Task: estimate the rev-vdW-DF2 result for the reaction Mo(acac)* + O* → Mo(CH3C(O)CHC(CH2)O)* + OH* on Mo(111) (acac: acetylacetonate) (remark: this method missed its lab check).
Answer: activation barrier from the separately adsorbed reactants 0.83 eV

Task: estimate the RPBE//rev-vdW-DF2 result for the reaction Ru(Me-amd)2(CO)2* + O* → Ru(Me-amd)2(CO)* + CO2* on Ru(10-11) (Me-amd: N,N'-dimethylacetamidinate) (remark: only an estimate, as no saddle converged).
Answer: activation barrier from the separately adsorbed reactants 1.54 eV

Q: What does r2SCAN+rVV10//rev-vdW-DF2 give for the reaction CH2CH* + O* → C2H2* + OH* on the Ir(111) surface (remark: the same calculation in rev-vdW-DF2 missed its lab check)?
A: The activation barrier from the separately adsorbed reactants is 1.35 eV.

Q: What does optB88-vdW//rev-vdW-DF2 give for the surface reaction AlCl(ads) + H(ads) → Al(ads) + HCl(ads) on Rh(111) (remark: the same calculation in rev-vdW-DF2 missed its lab check)?
A: The activation barrier from the separately adsorbed reactants is 2.07 eV.

Task: estimate the RPBE//rev-vdW-DF2 result for the surface step Rh(C2H5)(PF3)2* + H* → Rh(PF3)2* + C2H6* on the Al/Rh-terminated (110) face of RhAl.
Answer: activation barrier from the separately adsorbed reactants 0.35 eV

Q: What does rev-vdW-DF2 give for the reaction CH3C(CH3)O* + O* → CH3C(CH2)O* + OH* on the Cu(111) surface (remark: this method missed its lab check; a lower minimum lies just before the saddle)?
A: The activation barrier from the separately adsorbed reactants is 0.10 eV.

Task: estimate the optB88-vdW//rev-vdW-DF2 result for the surface reaction MoF6* + Si* → MoF5* + SiF* on the Si-terminated (112) surface of tetragonal MoSi2 (remark: the same calculation in rev-vdW-DF2 missed its lab check; the surface itself rearranges; a lower path, on which other bonds change too, may exist; only an estimate, as no saddle converged).
Answer: activation barrier from the separately adsorbed reactants 2.43 eV

Q: What does optB88-vdW//rev-vdW-DF2 give for the reaction of adsorbed Ti(C2H5)I3 with adsorbed H to form adsorbed TiI3 and adsorbed C2H6 on the Al-terminated (110) facet of Al3Ti (remark: the same calculation in rev-vdW-DF2 missed its lab check)?
A: The activation barrier from the separately adsorbed reactants is 0.93 eV.